SrTaIr2Al (I-4m2), (100) surface plane, 8.4 Å thin film; DFT (r2SCAN); near-Fermi-level density of states (DOS, window half-width ≈ 0.2 eV) 0.718 states/eV per atom
Cr2Mn, (0001) film, ~12 Å slab cut parallel to {111} of the cubic parent structure, with Mo occupying the outermost Cr sites; PBEsol+SOC; magnetic moment per atom 0.20 μ_B/atom